Simulation summary

W3P [I-42m] was studied in r2SCAN meta-GGA, where its formation energy equals -0.11 eV per atom.

tetragonal NaPrO₂ [I4₁/amd, no. 141] was studied in r2SCAN meta-GGA, where its formation energy equals -2.81 eV per atom.

trigonal InSb₂Se₃ [P3̄m1, no. 164] was studied in r²SCAN+rVV10, where its formation energy equals -0.38 eV per atom.

monoclinic Co₃(C₂O₄)(SeO₃)₂ [C2/m, no. 12] was studied in r²SCAN+U, where its formation energy equals -1.20 eV per atom.

Sr2Cu(OH)6 [P21/c] was studied in r2SCAN meta-GGA, where its formation energy equals -1.65 eV per atom.

rhombohedral ordered Mg₀.₅Zn₀.₅Se₀.₅S₀.₅ [R3m, no. 160] was studied in r2SCAN meta-GGA, where its formation energy equals -1.24 eV per atom.

Within r2SCAN meta-GGA, LiSm2IrO6 [P21/c] is found to have a formation energy of -2.57 eV per atom.

cubic hafnium diphosphate [Pa3̄, no. 205] was studied in r2SCAN meta-GGA, where its formation energy equals -2.87 eV per atom.